First-principles data

[transition-state theory on rev-vdW-DF2//r2SCAN+rVV10] otherwise clean GaAs(111)A-2×2, reaction H* + H* → H2(g) (recombinative desorption) at two bonded surface atoms (Ga-H and As-H), surface supercell of 1.66 nm² (remark: r2SCAN+rVV10 missed its lab check on barriers; a higher saddle may lie on the way): log10 of the rate constant in s⁻¹ at 400 °C = 4.9, log10 of the rate constant in s⁻¹ at 550 °C = 6.4, log10 of the rate constant in s⁻¹ at 700 °C = 7.5